* zirconium mononitride in Fm3̄m, B randomly substituted for N, 2.9 defects per 100 lattice sites, i.e. 6% of the N sublattice: PBEsol shortest B–B distance 3.24 Å, smallest separation between any boron atom and its nearest nitrogen neighbour 3.22 Å, smallest separation between any boron atom and its nearest zirconium neighbour 2.29 Å, shortest N–N distance 3.16 Å, smallest separation between any nitrogen atom and its nearest zirconium neighbour 2.26 Å, shortest Zr–Zr distance 3.19 Å
* a-W₄₈B₁₂N₄₀, amorphized by a melt-quench cycle: PBEsol (remark: some light atoms bonded to each other; not fully relaxed; a learned potential made the glass) shortest B–B distance 1.67 Å, min. B-to-N NN distance 1.41 Å, min. B-to-W NN distance 2.10 Å, shortest N–N distance 2.35 Å, min. N-to-W NN distance 1.77 Å, shortest W–W distance 2.52 Å